formula & system & functional & remark & result \\
\hline
gaseous C2H5 & name: ethyl radical & r²SCAN-D4//ωB97X-D3(BJ) & not checked against measurements; more diffuse functions might bind the anion more; the ion is at best metastable & vertical detachment energy of the anion -0.03 eV \\
gaseous Ru(C2H4)(CO) & name: carbonyl(ethylene)ruthenium & ωB97M-V//ωB97X-D3(BJ) & not checked against measurements & vertical detachment energy of the anion 1.45 eV \\
gaseous Te(iPr) & name: isopropyltellurium & CCSD(T)//ωB97X-D3(BJ) & not checked against measurements & vertical detachment energy of the anion 1.80 eV \\
gaseous Os(OH)2 & name: dihydroxoosmium & r²SCAN-D4//ωB97X-D3(BJ) & not checked against measurements & vertical detachment energy of the anion 2.13 eV \\
gaseous TaCl2(OEt) & name: dichloro(ethoxo)tantalum & ωB97M-V//ωB97X-D3(BJ) & not checked against measurements & vertical detachment energy of the anion 1.13 eV \\
gaseous HNCO & name: isocyanic acid & PBE0-D3(BJ)//ωB97X-D3(BJ) & not checked against measurements; the ion is at best metastable & vertical detachment energy of the anion 0.96 eV \\
gaseous BCl2(NH2) & name: aminodichloroborane & r²SCAN-D4//ωB97X-D3(BJ) & not checked against measurements; the ion is at best metastable & vertical detachment energy of the anion 0.83 eV \\
gaseous CoO2 & name: cobalt dioxide & B2GP-PLYP-D3(BJ)//ωB97X-D3(BJ) & not checked against measurements; the double hybrid and the other functionals disagree; lacks the spin-orbit correction & vertical detachment energy of the anion 4.07 eV \\
gaseous SeH(OMe) & name: hydrido(methoxo)selenium & ωB97M-V//ωB97X-D3(BJ) & not checked against measurements; spin-contaminated & vertical detachment energy of the anion 2.16 eV \\
gaseous C2HF3 & name: trifluoroethylene & r²SCAN-D4//ωB97X-D3(BJ) & not checked against measurements; the ion is at best metastable & vertical detachment energy of the anion 1.12 eV \\
gaseous MoCpH(CO)2 & name: dicarbonyl(cyclopentadienyl)hydridomolybdenum & ωB97M-V//ωB97X-D3(BJ) & not checked against measurements & vertical detachment energy of the anion 2.23 eV \\
gaseous TiO(OH) & name: hydroxooxotitanium & CCSD(T)//ωB97X-D3(BJ) & not checked against measurements; a ground state's spin is unsure; not a one-electron transition, so may not be a spectrum's first strong band & vertical detachment energy of the anion 1.20 eV \\
gaseous IrCl2(OH) & name: dichloro(hydroxo)iridium & B2GP-PLYP-D3(BJ)//ωB97X-D3(BJ) & not checked against measurements & vertical detachment energy of the anion 3.27 eV \\
gaseous Mo(PF3)2 & name: bis(trifluorophosphine)molybdenum & r²SCAN-D4//ωB97X-D3(BJ) & not checked against measurements & vertical detachment energy of the anion 2.08 eV \\
gaseous CHF2Cl & name: chlorodifluoromethane & B2GP-PLYP-D3(BJ)//ωB97X-D3(BJ) & not checked against measurements; not a one-electron transition, so may not be a spectrum's first strong band & vertical detachment energy of the anion (weakly bound fragments) 4.10 eV \\
gaseous TaCl2Br & name: bromodichlorotantalum & B2GP-PLYP-D3(BJ)//ωB97X-D3(BJ) & not checked against measurements & vertical detachment energy of the anion 1.74 eV \\
gaseous La(iPrCp) & name: (isopropylcyclopentadienyl)lanthanum & B2GP-PLYP-D3(BJ)//ωB97X-D3(BJ) & not checked against measurements; spin-contaminated & vertical detachment energy of the anion 0.54 eV \\
gaseous Fe(CO)4(CNMe) & name: tetracarbonyl(methyl isocyanide)iron & PBE0-D3(BJ)//ωB97X-D3(BJ) & not checked against measurements & vertical detachment energy of the anion (weakly bound fragments) 3.26 eV \\
gaseous Ge(OH)(dmap) & name: (1-dimethylamino-2-propoxo)(hydroxo)germanium & ωB97M-V//ωB97X-D3(BJ) & not checked against measurements; the ion is at best metastable & VDE of the anion after isomerisation 0.69 eV \\
gaseous C2F2 & name: difluoroacetylene & r²SCAN-D4//ωB97X-D3(BJ) & not checked against measurements & vertical detachment energy of the anion 2.11 eV \\
gaseous CF3CF=CH2 & name: 2,3,3,3-tetrafluoropropene & CCSD(T)//ωB97X-D3(BJ) & not checked against measurements; the ion is at best metastable & vertical detachment energy of the anion 0.38 eV \\
gaseous HfCpF3 & name: (cyclopentadienyl)trifluorohafnium & PBE0-D3(BJ)//ωB97X-D3(BJ) & not checked against measurements; the ion is at best metastable & vertical detachment energy of the anion 1.25 eV \\
gaseous OsO & name: osmium monoxide & CCSD(T)//ωB97X-D3(BJ) & not checked against measurements & vertical detachment energy of the anion 2.18 eV \\
gaseous RhCl2Br & name: bromodichlororhodium & CCSD(T)//ωB97X-D3(BJ) & not checked against measurements; a ground state's spin is unsure; not a one-electron transition, so may not be a spectrum's first strong band & vertical detachment energy of the anion 4.66 eV \\
gaseous ZrH & name: zirconium monohydride & CCSD(T)//ωB97X-D3(BJ) & not checked against measurements & vertical detachment energy of the anion 0.96 eV \\
gaseous Cr(CO)2 & name: dicarbonylchromium & ωB97M-V//ωB97X-D3(BJ) & not checked against measurements; a ground state's spin is unsure; spin-contaminated & vertical detachment energy of the anion 0.99 eV \\
gaseous Hf(SiMe3)(OMe)3 & name: trimethoxo(trimethylsilyl)hafnium & PBE0-D3(BJ)//ωB97X-D3(BJ) & not checked against measurements; the ion is at best metastable & vertical detachment energy of the anion 0.71 eV \\
gaseous WF3 & name: tungsten trifluoride & ωB97M-V//ωB97X-D3(BJ) & not checked against measurements & vertical detachment energy of the anion 1.33 eV \\
gaseous GaH3(OMe2) & name: (dimethyl ether)trihydridogallium & r²SCAN-D4//ωB97X-D3(BJ) & not checked against measurements; the ion is at best metastable & vertical detachment energy of the anion (weakly bound fragments) 1.24 eV \\
gaseous CrO2H2 & name: dihydridodioxochromium & CCSD(T)//ωB97X-D3(BJ) & not checked against measurements; a large triples correction & vertical detachment energy of the anion 3.26 eV \\
gaseous SiPhF3 & name: trifluoro(phenyl)silane & ωB97M-V//ωB97X-D3(BJ) & not checked against measurements; the ion is at best metastable & vertical detachment energy of the anion 0.25 eV \\
gaseous Si(nBu)F3 & name: butyltrifluorosilane & ωB97M-V//ωB97X-D3(BJ) & not checked against measurements; the ion is at best metastable & vertical detachment energy of the anion 1.57 eV \\